DFT-r2SCAN run on orthorhombic CaThB₈ (Cmmm) finished: enthalpy of formation = -0.57 eV per atom
r²SCAN+rVV10 run on monoclinic LiSbBr₄ (P2/m) finished: enthalpy of formation = -0.99 eV per atom